Task: estimate the HSE06 on r²SCAN geometries result for an In atom (bonded to 6 O; 3.48 Å from the defect) at an O vacancy holding one H (charge +1; as H on metal; the missing O was bonded to 1 In and 2 Zn; nearest metals Zn at 1.9 Å, In at 1.9 Å, Zn at 2.4 Å, In at 3.4 Å and In at 3.5 Å) in non-crystalline In-Zn oxide of metal composition In:Zn = 2:1 (remark: such values missed their lab check, which had only other elements; a learned potential made the glass).
Answer: quadrupole coupling constant C_Q of ¹¹⁵In -144 MHz

Task: estimate the HSE06 on r²SCAN geometries result for an In atom (bonded to 5 O; to 6 O without the defect; 2.63 Å from the defect) at an O vacancy (charge +2; the missing O was bonded to 3 In; nearest metals In at 2.5 Å, In at 2.6 Å, In at 2.6 Å, In at 3.4 Å and In at 3.4 Å) in non-crystalline In-Zn oxide of metal composition In:Zn = 5:1 (remark: such values missed their lab check, which had only other elements; a learned potential made the glass).
Answer: quadrupole coupling constant C_Q of ¹¹⁵In 400 MHz

Q: What does r²SCAN give for an In atom (bonded to 6 O; 2.91 Å from the defect) at interstitial H (charge +1; as a hydroxyl; nearest metals Ga at 2.5 Å, In at 2.6 Å, In at 2.9 Å, Ga at 3.1 Å and Ga at 3.2 Å) in non-crystalline In-Ga oxide of metal composition In:Ga = 1:1 (remark: such values missed their lab check, which had only other elements; a learned potential made the glass)?
A: The quadrupole coupling constant C_Q of ¹¹⁵In is -250 MHz and the quadrupolar asymmetry is 0.28.

Q: What does LAK on r²SCAN geometries give for an In atom (bonded to 5 O; 3.75 Å from the defect) at an O vacancy (charge 0; the missing O was bonded to 1 In and 3 Zn; nearest metals In at 1.4 Å, Zn at 1.9 Å, Zn at 2.0 Å, Zn at 2.2 Å and Zn at 3.2 Å) in amorphous In-Ga-Zn oxide (In:Ga:Zn = 2:1:3) (remark: such values missed their lab check, which had only other elements; a learned potential made the glass; the sign means little, as η is near 1)?
A: The quadrupole coupling constant C_Q of ¹¹⁵In is -145 MHz.